First-principles data

compound	space group	system	method	remark	result
tetragonal Ge2 La1 Ni1 Ru1	#119	neutral Ge on the Ni site, 25-atom cell, from the pure elements	DFT (PBEsol)	-	formation energy 1.4 eV
hexagonal La1 P1 Rh1(112̄0) surface	#194	4.1 Å film	DFT (r2SCAN)	-	surface energy 1.4 J/m²
GaB2P3	Imm2	(100) surface, 10.1 Å film	HISS	-	theoretical band gap 1.7 eV
monoclinic As2 La1(001) surface	#14	15.2 Å film	DFT (r2SCAN)	-	ionization energy 3.6 eV
V2RhC	R3m	-	MACE-MPA-0 (machine-learned potential)	-	elastic constant C44 60.01 GPa; Poisson's ratio (Hill average) 0.326; longitudinal speed of sound in a polycrystal 6.394 km/s; transverse speed of sound in a polycrystal 3.250 km/s; elastic Debye temperature 475.4 K
orthorhombic Ge1 Pd1 Pt2	#69	neutral vacant Pd site, 32-atom cell	hybrid DFT (HSE06)	-	density of states within about 0.4 eV of the Fermi level 0.252 states/eV per atom
CaWO4	C2/c	Ba substituting for Ca, 1 in 4	DFT (PBEsol)	doubtful: it relaxed to a cell whose proportions differ from the given one's by over 8%	substitution energy 0.6 eV
monoclinic O6 Sc1 Sr2 Zr1	#14	-	MACE-MPA-0 (machine-learned potential)	-	shear modulus (Hill average) 46.76 GPa; Young's modulus (Hill average) 124.3 GPa; Poisson's ratio (Hill average) 0.330; longitudinal speed of sound in a polycrystal 6.223 km/s; transverse speed of sound in a polycrystal 3.138 km/s; elastic Debye temperature 432.1 K